Task: estimate the transition-state theory on rev-vdW-DF2//r2SCAN+rVV10 result for the reaction Hf(OtBu)4 → Hf(OtBu)3* + OtBu* (Hf(OtBu)4 = tetrakis(tert-butoxo)hafnium) at a full inhibitor layer of acetylacetone (enol) (bound by Hacac → C5H7O2* + ½ H2; 2.5 per nm²) on bare ruthenium(0001) (A = 1.57 nm², P = 10 Pa) (remark: not checked against measurements; an unconfirmed saddle; the inhibitors move aside, over an unknown barrier; with estimated vibrations).
Answer: log k (base 10, k in s⁻¹) for the surface reaction from the adsorbed state at 250 °C -12.2